First-principles data

Ti3ReNi2 (space group P4/mmm) by HSE (remark: without LO-TO splitting) -> highest phonon wavenumber at q = 0 (without LO–TO splitting) 335 cm-1
lutetium fluoride (LuF$_{3}$) (space group No. 221), relaxed from R$\bar{3}$c by HSE -> theoretical E$_{gap}$ 8.95 eV
Mg$_{2}$CuSn (space group No. 216) by GGA-PBEsol -> theoretical E$_{gap}$ 0.00 eV
V5Si (space group Cmmm), at 4.5 GPa by r²SCAN (remark: without LO-TO splitting) -> highest phonon wavenumber at q = 0 (without LO–TO splitting) 412 cm-1